First-principles data

- hydrolysis of the Si–Ge bond in the SiGe cluster model SiH2(GeH3)-GeH3 by H2O in aqueous solution, 6 further explicit waters, in pure water, associative path: r²SCAN-D4/SMD//B3LYP-D4 (remark: this method missed its lab check; the change with temperature is unreliable; ωB97M-V's barriers for Ge and SiGe are far above those from measured etch rates) common logarithm of the transition-state theory (TST) rate per bond per second in pure water at 80 °C -3.0, common logarithm of the transition-state theory (TST) rate per bond per second in pure water at 160 °C -1.7
- the reaction TaF5* → TaF4* + F* on Si-terminated TaSi2(10-12) precovered with 3.9 N(CH3)2 per nm², 1.53 nm² cell: rev-vdW-DF2 (remark: this method missed its lab check on clean surfaces' barriers; the layer rearranges into a higher form than its reference, and a lower one may exist) transition-state energy relative to the adsorbed reactant 1.13 eV, transition-state energy relative to the gas-phase reactant 0.79 eV